We ran MACE-MPA-0 (machine-learned potential) on YbH4As2 in I41/amd (remark: without LO-TO splitting) and found that its top optical phonon is 2168 cm⁻¹.

We ran PBEsol on orthorhombic Ir₃Fe₃Cu₂ in Cmmm (-1.2% biaxial strain in the (001) plane) and found that its net moment is 1.10 μB per atom.

When Mo₂GaC MAX phase in P6₃/mmc (-2.4% uniaxial strain along [0001], other dimensions held) is calculated with PBEsol, the density of states within about 0.2 eV of the Fermi level is 0.541 states/eV per atom, the energy relative to the unstrained cell is 7.744 meV/atom and the uniaxial stress, positive in tension is -8.087 GPa.

We ran r2SCAN+D3(BJ) on rhombohedral C₆H₁₂N₃OP in R3m (at 4 GPa) and found that its hole mass (harmonic mean over directions) is 1.859 m_e.

When ZrTiCo2 in Fm-3m (-0.8% biaxial strain in the (111) plane) is calculated with PBEsol+DMFT, the largest lasting moment of a d shell in the paramagnet is 0.533 μB, the largest instantaneous moment of a d shell is 1.621 μB and the mass enhancement of the quasiparticles is 1.770.

When Li8Ge in I4/mmm is calculated with r2SCAN, the energy of formation is -0.16 eV per atom.

When Li2Ge2Se3 in C2/m is calculated with rVV10, the calculated smallest direct gap is 1.023 eV.

We ran PET-MAD-S 1.6 (machine-learned potential) on NbMoS4 in R3m (remark: doubtful: it includes the strain energy of another functional's geometry) and found that its energy of formation is -1.10 eV per atom.